First-principles data

According to DFT (PBEsol), F4Rb2V (space group I4/mmm) (parallel spin alignment) has a volume of 17 Å³ per atom.
At the r2SCAN meta-GGA level, CaZnPH (space group P63mc) shows a calculated band-gap energy of 1.2 eV.
According to HSE06 hybrid DFT, CaTiF6 (calcium fluorotitanate) (space group Fm-3m) has a calculated minimum direct band gap of 6.994 eV.
According to HSE06 hybrid DFT, TiRuRhAl (space group F-43m) has a calculated band-gap energy of 0.6 eV.